First-principles data

PBE+D3(BJ) predicts that SiGe3N4O2 (P1) (remark: doubtful: it includes the strain energy of another functional's geometry) has an energy of mixing from Si2N2O and Ge2N2O in the Cmc21 structure of 2.136 meV/atom.